We ran DFT (r2SCAN) on Ga5N3Se2S (Pmm2) and found that its enthalpy of mixing ΔH_mix from the Pmm2 end members Ga5N3Se3 and Ga5N3S3 is 15.10 meV atom⁻¹.
We ran DFT-PBEsol on Ga5N3SeS2 (Pmm2) and found that its enthalpy of mixing ΔH_mix from the Pmm2 end members Ga5N3Se3 and Ga5N3S3 is -10.97 meV atom⁻¹.